Computed values

According to r2SCAN, C14 Laves phase TbTc₂ has a formation enthalpy of -0.18 eV/atom. At the r2SCAN level, ScFe12 (I4/mmm) shows a formation enthalpy of 0.02 eV/atom. According to r2SCAN+U, triclinic Y₂ZnCrO₆ (P-1) has a formation enthalpy of -2.89 eV/atom. According to r2SCAN, tetragonal Ti₂Ni₉Al (P4/mmm) has a formation enthalpy of -0.46 eV/atom. According to r2SCAN+rVV10, orthorhombic Fr₄ZnBi₂ (C222₁) has a formation enthalpy of -0.47 eV/atom. According to r2SCAN, tetragonal Ni₅RhZn₄ (P4/mmm) has a formation enthalpy of -0.19 eV/atom. At the r2SCAN+rVV10 level, orthorhombic CoTeI (Pmmn) shows a formation enthalpy of -0.14 eV/atom. According to r2SCAN, monoclinic K₂NaSbF₆ (P2₁/c) has a formation enthalpy of -2.78 eV/atom. According to r2SCAN, orthorhombic Y₅MgZn₆ (Immm) has a formation enthalpy of -0.35 eV/atom. According to r2SCAN, La2Cu4Zn3Al (P-4m2) has a formation enthalpy of -0.28 eV/atom. According to r2SCAN, tetragonal MgVPt₁₄ (P4/mmm) has a formation enthalpy of -0.31 eV/atom. According to r2SCAN, hexagonal Sc₃Al₃C₂O₅ (P6₃/mmc) has a formation enthalpy of -2.55 eV/atom. At the r2SCAN level, monoclinic Ge₂Nb₂O₇ (P2₁) shows a formation enthalpy of -2.21 eV/atom. At the r2SCAN+rVV10 level, HgGe4I8 (C2/m) shows a formation enthalpy of -0.21 eV/atom. At the r2SCAN level, tetragonal ScTa₄Ru₅ (P4/mmm) shows a formation enthalpy of -0.47 eV/atom. At the r2SCAN+U level, CoTiWO6 (P-31c) shows a formation enthalpy of -2.33 eV/atom. According to r2SCAN+rVV10, orthorhombic LiCeBiS₄ (Imma) has a formation enthalpy of -1.32 eV/atom. At the r2SCAN+rVV10 level, C8H10CdClN5O2S2 (P21) shows a formation enthalpy of -0.31 eV/atom. According to r2SCAN, tetragonal ZrIn (I4₁/amd) has a formation enthalpy of -0.39 eV/atom. According to r2SCAN, tetragonal CaHgCdF₆ (P4₂nm) has a formation enthalpy of -2.72 eV/atom. According to r2SCAN, trigonal Ta₃NbZn₈ (P3m1) has a formation enthalpy of -0.17 eV/atom. At the r2SCAN level, orthorhombic ScCoIr₂B₂ (Cmmm) shows a formation enthalpy of -0.65 eV/atom. At the r2SCAN level, tetragonal Fe₂Co₂NiIrAl₂ (P-4m2) shows a formation enthalpy of -0.46 eV/atom. According to r2SCAN, rhombohedral Sr₂LaCu₉ (R-3m) has a formation enthalpy of -0.02 eV/atom. According to r2SCAN+rVV10, orthorhombic TaCu₃Po₂Se₂ (Cmm2) has a formation enthalpy of -0.30 eV/atom. According to r2SCAN+rVV10, hexagonal Cs₂AgAuTe₂ (P-6m2) has a formation enthalpy of -0.77 eV/atom. According to r2SCAN+rVV10, orthorhombic NaLiWS₄ (Cmcm) has a formation enthalpy of -0.95 eV/atom. At the r2SCAN level, hexagonal BaCaSn₆ (P-6m2) shows a formation enthalpy of -0.37 eV/atom. At the r2SCAN level, hexagonal Ti₃MnPd₂Al₃ (P-62m) shows a formation enthalpy of -0.54 eV/atom. According to r2SCAN+rVV10, tetragonal KInBrCl (P4mm) has a formation enthalpy of -1.46 eV/atom. At the r2SCAN level, Ca2Cu4ZnGe3 (P-4m2) shows a formation enthalpy of -0.36 eV/atom. According to r2SCAN, trigonal Ti₈In₂C₃N₃ (P-3m1) has a formation enthalpy of -1.24 eV/atom.